Sn3Cu2In intermetallic (P-6m2) (on the lattice of Ag3Cu2In) was studied in mBEEF, where its average DOS within approximately ±0.2 eV of the Fermi level equals 0.360 states/eV per atom.
A15 Ta3Sn was studied in HSE06, where its average DOS within approximately ±0.2 eV of the Fermi level equals 0.818 states/eV per atom.
BaPdInSi2 (I4mm) was studied in r2SCAN, where its average DOS within approximately ±0.2 eV of the Fermi level equals 0.324 states/eV per atom, its direction-averaged ω_p equals 4.202 eV, its bare in-plane plasma frequency ω_p,ab equals 4.118 eV, its free-carrier plasma energy in the c direction equals 4.365 eV, its orientationally averaged ρλ figure of merit equals 21.14 10⁻¹⁶ Ω m² and its basal-plane ρλ equals 21.87 10⁻¹⁶ Ω m².
Ti2Au2CuZnAl2 (P-4m2) (on the lattice of Sc2Au2CuZnAl2) was studied in GAM, where its average DOS within approximately ±0.2 eV of the Fermi level equals 0.831 states/eV per atom.